ωB97M-V/SMD//B3LYP-D4 predicts that the transition state in the aqueous cleavage of the Sc-O bond of Sc(OH)2(H2O)-OSi(OH)3 (a cluster model of a silicate of Sc) by acid hydrolysis with H3O⁺ (3 further explicit waters, etchant at 1 mol/L, hydrolysis; at this point: Sc-O breaks) has a Wiberg bond index of the Sc–O bond to the leaving group of 0.06, an IAO partial charge of the central Sc of 1.43 e and an intrinsic atomic orbital (IAO) charge of the departing oxygen of -0.89 e.